Calculated properties

Crystal & Space group & Method & Result \\
\hline
HfZrRhCu & Amm2 & r2SCAN meta-GGA & electrons per atom (filled shells, Cu 3d) 9.6; band centre from the Fermi level (filled shells, Cu 3d) -3.73 eV \\
La2Cu4GaAl3 & P-4m2 & r2SCAN meta-GGA & electrons per atom (filled shells, Ga 4s) 1.2; band centre from the Fermi level (filled shells, Ga 4s) -6.30 eV; electrons per atom (filled shells, Ga 4p) 2.4; band centre from the Fermi level (filled shells, Ga 4p) -2.71 eV; electrons per atom (filled shells, Al 3p) 2.4; band centre from the Fermi level (filled shells, Al 3p) -2.37 eV \\
CoFe4B2P & I4/mcm, #140 & r2SCAN meta-GGA & electrons per atom (filled shells, Fe 3d) 6.8; band centre from the Fermi level (filled shells, Fe 3d) -2.87 eV; electrons per atom (filled shells, Co 3d) 7.8; band centre from the Fermi level (filled shells, Co 3d) -2.69 eV; electrons per atom (filled shells, B 2p) 2.8; band centre from the Fermi level (filled shells, B 2p) -5.13 eV \\
PuLiFr2I6 & Fm-3m, #225 & r²SCAN+U & electrons per atom (filled shells, Pu 6d) 2.1; electrons per atom (filled shells, Pu 5f) 5.3; band centre from the valence band top (filled shells, Pu 5f) -0.76 eV; electrons per atom (filled shells, I 5p) 5.5; band centre from the valence band top (filled shells, I 5p) -1.34 eV \\
NbPaIn2O8 & Cmmm, #65 & r2SCAN meta-GGA & electrons per atom (filled shells, In 5s) 0.5; band centre from the valence band top (filled shells, In 5s) -4.98 eV; electrons per atom (filled shells, In 5p) 0.7; band centre from the valence band top (filled shells, In 5p) -3.30 eV; electrons per atom (filled shells, Pa 6d) 1.5; band centre from the valence band top (filled shells, Pa 6d) -3.34 eV \\
TiSe & Pnma, #62 & r2SCAN meta-GGA & electrons per atom (filled shells, Ti 3d) 3.0; band centre from the Fermi level (filled shells, Ti 3d) -2.06 eV; electrons per atom (filled shells, Se 4p) 4.6; band centre from the Fermi level (filled shells, Se 4p) -4.77 eV \\
AlInLa & P-6m2, #187 & r2SCAN meta-GGA & electrons per atom (filled shells, In 5p) 2.3; band centre from the Fermi level (filled shells, In 5p) -2.03 eV; electrons per atom (filled shells, Al 3p) 2.2; band centre from the Fermi level (filled shells, Al 3p) -2.07 eV \\
4H-GaSe & - & r²SCAN+rVV10 & electrons per atom (filled shells, Ga 4s) 1.1; band centre from the valence band top (filled shells, Ga 4s) -6.89 eV; electrons per atom (filled shells, Ga 4p) 1.8; electrons per atom (filled shells, Se 4p) 4.4; band centre from the valence band top (filled shells, Se 4p) -3.30 eV \\